1. Y3Au3Sb4 (I-43d), holes: HSE06 with spin–orbit coupling S (600 K, doping 1e+18 cm⁻³) 698 uV/K, S (600 K, doping 1e+19 cm⁻³) 504 uV/K, S (600 K, doping 1e+20 cm⁻³) 308 uV/K, S (600 K, doping 1e+21 cm⁻³) 126 uV/K